Task: estimate the rev-vdW-DF2 result for vanadium on Mo's site beside O on Te's site in free-standing monolayer 2H-MoTe2 (remark: such values missed their lab check).
Answer: transition level above valence band (+1/0) -0.23 eV, transition level below conduction band (+1/0) 1.33 eV, transition level relative to the vacuum level (+1/0) -5.31 eV, transition level above valence band (0/-1) 0.43 eV, transition level below conduction band (0/-1) 0.67 eV and transition level relative to the vacuum level (0/-1) -4.65 eV

Task: estimate the r2SCAN result for the N_{P}–Si_{Ga} center in zinc-blende GaP (No. 216) (lowest formation energy configuration for each q) (remark: the pair may not be bound; not checked against measurements).
Answer: transition level above valence band (+1/0) 1.39 eV, pressure coefficient of the transition level's height above the valence band (+1/0) 8 meV/GPa and pressure coefficient of the transition level's depth below the conduction band (+1/0) -27 meV/GPa

Q: What does r²SCAN+rVV10 with HSE06 band edges give for the point defect Mo_{Pb} in galena (PbS) (No. 225) (remark: spin-orbit coupling matters here, and is left out; less sure for a partly filled d or f shell; a charge may not be stable; this method missed its lab check)?
A: The transition level above valence band (+4/+3) is 0.07 eV, the transition level below conduction band (+4/+3) is 0.74 eV, the transition level above valence band (+3/+2) is 0.08 eV, the transition level below conduction band (+3/+2) is 0.72 eV, the transition level above valence band (+2/+1) is 0.12 eV and the transition level below conduction band (+2/+1) is 0.69 eV.

Q: What does DD-r²SCAN give for F on O's site next to Ti on Hf's site in HfZrO4 (Pc) (an ordered alloy, in its lowest form at each charge) (remark: not checked against measurements)?
A: The transition level above valence band (0/-1) is 5.15 eV, the pressure coefficient of the transition level's height above the valence band (0/-1) is 25 meV/GPa and the pressure coefficient of the transition level's depth below the conduction band (0/-1) is -12 meV/GPa.

Q: What does G0W0 from r²SCAN + r²SCAN relaxation energies give for the point defect Ta_{Si} in zircon-type HfSiO4 (remark: spin-orbit coupling matters here, and is left out; less sure for a partly filled d or f shell; an unsure finite-size correction; the carriers may be the host's own; a charge may not be stable; the host's gap may be too narrow; not converged with the cell's size; not checked against measurements)?
A: The transition level above valence band (-4/-5) is 7.52 eV.

Task: estimate the r2SCAN result for one Ag interstitial in carbon-doped oxide (SiCOH) with a methyl-to-Si ratio of 1/3 (averaged over the lowest-energy site in each cell) (remark: not checked against measurements; the glass is a bond-switching model).
Answer: transition level above valence band (+1/0) 3.82 eV and transition level above valence band (0/-1) 4.78 eV

Task: estimate the G0W0 from r²SCAN + r²SCAN relaxation energies result for the point defect Rh_{Al} in CuAu-ordered GaAlAs2 (alloy with an ordered atomic arrangement) (remark: less sure for a partly filled d or f shell; a charge may not be stable; not converged with the cell's size; not checked against measurements).
Answer: transition level above valence band (+2/+1) 0.29 eV

Task: estimate the HSE06 result for the point defect Zn_{Al} in InAl3As4 (No. 215) (alloy with an ordered atomic arrangement) (remark: may be too deep; not checked against measurements).
Answer: transition level above valence band (0/-1) 0.28 eV and transition level below conduction band (0/-1) 1.87 eV

Task: estimate the HSE06 result for O interstitial defect in a low-density amorphous InGaZnO4 network (5.24 g cm⁻³) (at a site where it rests at charge 0 as a peroxide ion, with O bonded to Ga at 1.99 Å, In at 2.21 Å, and O bonded to Zn at 2.07 Å, In at 2.25 Å, Zn at 2.29 Å) (remark: a learned potential made the glass; not checked against measurements, and a related check on crystals missed; a single hole may be bound too weakly; one site in one model; includes a lasting rearrangement of the glass; a lower form of another sort isn't counted).
Answer: transition level above valence band (-1/-2) 0.50 eV

Q: What does r²SCAN with HSE06 band edges give for the point defect Rh_{Li} in ferroelectric LiTaO3 (No. 161) (remark: less sure for a partly filled d or f shell; the host's gap is unsure)?
A: The transition level above valence band (0/-2) is 4.42 eV and the transition level below conduction band (0/-2) is 1.02 eV.

Q: What does r²SCAN with HSE06 band edges give for the point defect P_{Zn} in MgZn7Se8 (No. 216) (ordered-alloy host, Wyckoff position 24g, coordinated by 4 Se atoms (mean bond length 2.46 Å)) (remark: a charge may not be stable; the host's gap may be too narrow)?
A: The transition level above valence band (+2/+1) is 0.38 eV and the transition level below conduction band (+2/+1) is 2.12 eV.

Q: What does HISS give for interstitial B in BN (F-43m) (net spin 0 μB at charge +1 and 1 μB at charge 0, in a metastable form at charge 0) (remark: this method missed its lab check)?
A: The transition level above valence band (+1/0) is 5.06 eV and the transition level below conduction band (+1/0) is 1.59 eV.

Task: estimate the HSE06 + a hydrogenic model with r²SCAN's band mass result for the point defect Hf_{Ba} in tetragonal BaTiO3 (remark: the perfect host is probably unstable at 0 K; spin-orbit coupling matters here, and is left out; less sure for a partly filled d or f shell; the host's gap is unsure).
Answer: transition level above valence band (+2/+1) 3.35 eV, transition level below conduction band (+2/+1) 0.00 eV, transition level above valence band (+1/0) 3.35 eV and transition level below conduction band (+1/0) 0.00 eV

Task: estimate the HSE06 result for the point defect Li_{Hf} in t-HfO2 (remark: not converged with the cell's size; the host's gap may be too narrow).
Answer: transition level above valence band (+2/+1) 0.92 eV, transition level below conduction band (+2/+1) 5.41 eV, transition level above valence band (+1/-1) 1.63 eV, transition level below conduction band (+1/-1) 4.70 eV, transition level above valence band (-1/-3) 1.75 eV and transition level below conduction band (-1/-3) 4.59 eV

Q: What does r2SCAN give for the point defect Co_{Ga} in beta-Ga2O3 (No. 12) (on Ga bonded to 6 O at 2.00 Å on average, magnetization 1 μB per cell at charge +1 and 0 μB per cell at charge 0) (remark: the spin is unsure; a lower electronic state was found; this method missed its lab check)?
A: The transition level above valence band (+1/0) is 0.64 eV and the transition level below conduction band (+1/0) is 2.38 eV.

Task: estimate the HISS result for Cl on C's site next to interstitial F in 4H-SiC (P63mc) (on the quasi-cubic site of C, net spin 0 μB at charge +2 and 1 μB at charge +1) (remark: this method missed its lab check).
Answer: transition level above valence band (+2/+1) 2.66 eV and transition level below conduction band (+2/+1) 1.02 eV

Q: What does HISS give for the Au_{Si}–S_{Si} center in Si-I (total spin moment of 1 μB in the 0 charge state and 0 μB in the -1 charge state) (remark: this method missed its lab check)?
A: The transition level above valence band (0/-1) is 1.19 eV and the transition level below conduction band (0/-1) is 0.23 eV.

Task: estimate the DD-r²SCAN result for the Mg_{Ga}–V_{Ga} center in α-GaN (total spin moment of 2 μB in the -2 charge state and 1 μB in the -3 charge state) (remark: the pair isn't bound at some charges).
Answer: transition level above valence band (-2/-3) 2.48 eV and transition level below conduction band (-2/-3) 1.21 eV

Task: estimate the HSE06 result for the point defect Pt_{i} in InAl3P4 (No. 215) (alloy with an ordered atomic arrangement) (remark: a lower state may be missing; spin-orbit coupling matters here, and is left out; less sure for a partly filled d or f shell; the host's gap may be too narrow; this method missed its lab check).
Answer: transition level above valence band (+1/0) 0.63 eV and transition level below conduction band (+1/0) 1.77 eV

Task: estimate the r2SCAN result for Au on Si's site in zinc-blende SiGe (F-43m) (an ordered alloy, net spin 0 μB at charge -1 and 1 μB at charge -2) (remark: the spin is unsure; the same atoms are lower as another defect; one charge would lose its carrier to a band; this method missed its lab check).
Answer: transition level above valence band (-1/-2) 0.79 eV and transition level below conduction band (-1/-2) -0.02 eV

Q: What does r²SCAN with HSE06 band edges give for the point defect Pt_{Nb} in rhombohedral LiNbO3 (No. 161) (remark: spin-orbit coupling matters here, and is left out; less sure for a partly filled d or f shell; the host's gap is unsure)?
A: The transition level above valence band (+2/+1) is 1.41 eV, the transition level below conduction band (+2/+1) is 3.62 eV, the transition level above valence band (+1/0) is 1.65 eV, the transition level below conduction band (+1/0) is 3.38 eV, the transition level above valence band (0/-1) is 1.90 eV and the transition level below conduction band (0/-1) is 3.13 eV.

Task: estimate the dielectric-dependent range-separated hybrid r²SCAN result for Ni_W–V_S complex in free-standing monolayer 2H-WS2 (remark: a charge is only barely stable; such values missed their lab check).
Answer: transition level above valence band (-1/-2) 2.91 eV, transition level below conduction band (-1/-2) 0.02 eV and transition level relative to the vacuum level (-1/-2) -3.53 eV

Task: estimate the DD-r²SCAN result for the Ca_{La}–H_{i} center in rhombohedral LaAlO3 (lowest formation energy configuration for each q) (remark: the pair may not be bound; not checked against measurements).
Answer: transition level above valence band (0/-2) 5.08 eV

Q: What does DD-RSH-CAM give for the point defect Pd_{Al} in Ga7AlAs8 (No. 216) (alloy with an ordered atomic arrangement) (remark: spin-orbit coupling matters here, and is left out; less sure for a partly filled d or f shell; a lower state may be missing)?
A: The transition level above valence band (-1/-2) is 1.20 eV and the transition level below conduction band (-1/-2) is 0.51 eV.

Q: What does DD-RSH-CAM give for the point defect O_{i} in zinc-blende ZnS (No. 216) (remark: a lower state may be missing; this method missed its lab check)?
A: The transition level above valence band (+1/0) is 0.84 eV, the transition level below conduction band (+1/0) is 3.25 eV, the transition level above valence band (0/-2) is 2.74 eV and the transition level below conduction band (0/-2) is 1.36 eV.

Task: estimate the DD-RSH-CAM result for the point defect Mo_{i} in Ge4Se3S (No. 2) (alloy with an ordered atomic arrangement) (remark: a lower state may be missing; less sure for a partly filled d or f shell; a charge may not be stable; this method missed its lab check).
Answer: transition level above valence band (0/-1) 1.06 eV, transition level below conduction band (0/-1) 0.36 eV, transition level above valence band (-1/-2) 1.16 eV and transition level below conduction band (-1/-2) 0.26 eV

Q: What does HSE06 give for the point defect K_{As} in α-As2Te3 (No. 12) (Wyckoff position 4i, 3-fold coordinated by Te, average bond length 2.67 Å) (remark: a lower state may be missing; not converged with the cell's size; spin-orbit coupling matters here, and is left out; this method missed its lab check)?
A: The transition level above valence band (0/-2) is 0.22 eV and the transition level below conduction band (0/-2) is 0.51 eV.

Task: estimate the HSE06 result for Tc on Zn's site in wurtzite ZnO (P63mc) (in its lowest form at each charge) (remark: the spin is unsure; not checked against measurements).
Answer: transition level above valence band (+2/+1) 1.96 eV, pressure coefficient of the transition level's height above the valence band (+2/+1) -3 meV/GPa and pressure coefficient of the transition level's depth below the conduction band (+2/+1) 19 meV/GPa

Q: What does PBEsol on r²SCAN geometries give for an added Ni atom in a-LaAlO3 (averaged over the lowest-energy site in each cell) (remark: not checked against measurements; a learned potential made the glass; this method may prefer other sites)?
A: The transition level above valence band (+3/+2) is 0.44 eV and the transition level above valence band (+2/+1) is 1.73 eV.

Q: What does G0W0 from r²SCAN + r²SCAN relaxation energies give for the point defect Re_{Ti} in cubic SrTiO3 (remark: spin-orbit coupling matters here, and is left out; less sure for a partly filled d or f shell; a charge may not be stable; the host's gap is unsure; not converged with the cell's size; not checked against measurements)?
A: The transition level above valence band (+3/+2) is 2.00 eV.

Q: What does PBEsol on r²SCAN geometries give for the Ga interstitial defect in hydrogenated amorphous silicon nitride with excess Si (SiN:H, 13 at.% H) (averaged over the lowest-energy site in each cell) (remark: not checked against measurements; the glass is a bond-switching model; charge or spin leaves the guest in some cells; a charge between them is left out, as it didn't stay on the guest; inside a band)?
A: The transition level above valence band (+3/+1) is -0.59 eV.

Task: estimate the DD-r²SCAN result for the Mg_{C}–Si_{C} center in C (No. 227) (lowest formation energy configuration for each q).
Answer: transition level above valence band (0/-1) 4.32 eV, pressure coefficient of the transition level's height above the valence band (0/-1) 10 meV/GPa and pressure coefficient of the transition level's depth below the conduction band (0/-1) -4 meV/GPa